{"compound": "SrEuCu2Se2F2", "space_group": "P4mm", "method": "DFT (r2SCAN)", "convex hull distance ΔE_hull [meV/atom]": 21, "energy of cohesion [eV per atom]": 4.55, "D_calc [g/cm³]": 6.52}
{"compound": "FePdSb6", "space_group": "C2/m", "method": "DFT (r2SCAN)", "average volume per atom [A^3/atom]": 24.7}
{"compound": "Mg3FeO4", "space_group": "Fmmm", "method": "r²SCAN+U", "maximum integrated spin magnetization within an atomic sphere [μ_B]": 3.43}
{"compound": "MgTi4GaC2", "space_group": "P-6m2", "method": "DFT (r2SCAN)", "magnitude of CQ(Ga) [MHz]": 66.2, "highest Ga NQR frequency [MHz]": 33.1, "main component Vzz of the EFG tensor at C [×10²¹ V/m²]": 0.25, "C quadrupolar asymmetry parameter ηQ": 0.00}